DFT results

According to DFT (LDA), antipolar Pbca-ZrO2 with 12.5% of the host cations replaced by cerium (clamped to the polar phase's (001) plane at -2% biaxial strain, in its own lowest orientation, one quasi-random Zr28Ce4O64 cell) (remark: not checked against measurements) has a smallest of the three pseudocubic lattice parameters of 4.967 Å, an intermediate axis length of the pseudocubic unit cell of 5.138 Å and a length of the longest pseudocubic cell edge of 5.258 Å.

At the DFT-PBEsol level, N-doped antipolar Pbca ZrO2 (3.12% of anion sites) with charge-compensating vacancies on 1.56% of the O sites (clamped to the polar phase's (111) plane at 0% biaxial strain, in its own lowest orientation, Zr32O61N2 cell) (remark: not checked against measurements) shows a smallest of the three pseudocubic lattice parameters of 5.033 Å, an intermediate axis length of the pseudocubic unit cell of 5.099 Å and a length of the longest pseudocubic cell edge of 5.245 Å.

At the r2SCAN+rVV10 level, antipolar orthorhombic (Pbca) ZrO2 (clamped to the polar phase's (011) plane at +3% biaxial strain, in its own lowest orientation) (remark: not checked against measurements) shows a smallest of the three pseudocubic lattice parameters of 5.038 Å, an intermediate axis length of the pseudocubic unit cell of 5.114 Å and a length of the longest pseudocubic cell edge of 5.429 Å.

According to DFT (LDA), monoclinic P21/c Hf0.75Zr0.25O2 with 6.25% cation-site Al doping and 1.56% of O sites vacant for charge compensation (stress-free, one quasi-random Hf23Zr7Al2O63 cell) (remark: not checked against measurements) has a smallest of the three pseudocubic lattice parameters of 5.056 Å, an intermediate axis length of the pseudocubic unit cell of 5.109 Å and a length of the longest pseudocubic cell edge of 5.223 Å.

According to r2SCAN+rVV10, charge-compensated Ho-doped tetragonal ZrO2 (P42/nmc) with Ho on 12.5% of cation sites and vacancies on 3.12% of O sites (stress-free, one quasi-random Zr28Ho4O62 cell) (remark: not checked against measurements) has a smallest of the three pseudocubic lattice parameters of 5.125 Å, an intermediate axis length of the pseudocubic unit cell of 5.126 Å and a length of the longest pseudocubic cell edge of 5.156 Å.

According to DFT-PBEsol, Zn,W co-doped antipolar orthorhombic Pbca Hf0.5Zr0.5O2 with 6.25% Zn and 6.25% W on the cation sites (stress-free, one quasi-random Hf14Zr14Zn2W2O64 cell) (remark: not checked against measurements) has a smallest of the three pseudocubic lattice parameters of 4.989 Å, an intermediate axis length of the pseudocubic unit cell of 5.050 Å and a length of the longest pseudocubic cell edge of 5.212 Å.

At the DFT-PBEsol level, (Ca, Mo)-codoped t-HfO2 (P42/nmc) with dopants on 3.12% and 3.12% of cation sites, respectively (stress-free, one quasi-random Hf30CaMoO64 cell) (remark: not checked against measurements) shows a smallest of the three pseudocubic lattice parameters of 5.062 Å, an intermediate axis length of the pseudocubic unit cell of 5.065 Å and a length of the longest pseudocubic cell edge of 5.179 Å.

At the DFT (LDA) level, tetragonal (P42/nmc) HfO2 with Sr on 6.25% of the cation sites and Nb on 12.5% of the cation sites (stress-free, one quasi-random Hf26Nb4Sr2O64 cell) (remark: not checked against measurements; the tetragonal cell is distorted, and is tetragonal only on average) shows a smallest of the three pseudocubic lattice parameters of 5.027 Å, an intermediate axis length of the pseudocubic unit cell of 5.048 Å and a length of the longest pseudocubic cell edge of 5.200 Å.

At the DFT (LDA) level, antipolar orthorhombic (Pbca) Hf0.5Zr0.5O2 with K on 6.25% of the cation sites and compensating vacancies on 4.69% of the O sites (stress-free, one quasi-random Hf15Zr15K2O61 cell) (remark: not checked against measurements) shows a smallest of the three pseudocubic lattice parameters of 4.953 Å, an intermediate axis length of the pseudocubic unit cell of 5.078 Å and a length of the longest pseudocubic cell edge of 5.210 Å.

According to r2SCAN+rVV10, antipolar orthorhombic Pbca HfO2 with a thulium cation fraction of 12.5% and a compensating oxygen-vacancy concentration of 3.12% of O sites (stress-free, one quasi-random Hf28Tm4O62 cell) (remark: not checked against measurements) has a smallest of the three pseudocubic lattice parameters of 5.034 Å, an intermediate axis length of the pseudocubic unit cell of 5.102 Å and a length of the longest pseudocubic cell edge of 5.237 Å.

At the r2SCAN+rVV10 level, ZrO2:Ba,W (3.12 and 3.12 cat%, respectively) in the monoclinic P21/c phase (stress-free, one quasi-random Zr30BaWO64 cell) (remark: not checked against measurements) shows a smallest of the three pseudocubic lattice parameters of 5.145 Å, an intermediate axis length of the pseudocubic unit cell of 5.252 Å and a length of the longest pseudocubic cell edge of 5.275 Å.

According to DFT (r2SCAN), antipolar orthorhombic (Pbca) Hf0.5Zr0.5O2 with Be on 3.12% of the cation sites and compensating vacancies on 1.56% of the O sites (clamped to the polar phase's (001) plane at 0% biaxial strain, in its own lowest orientation, one quasi-random Zr16Hf15BeO63 cell) (remark: not checked against measurements) has a smallest of the three pseudocubic lattice parameters of 5.028 Å, an intermediate axis length of the pseudocubic unit cell of 5.049 Å and a length of the longest pseudocubic cell edge of 5.261 Å.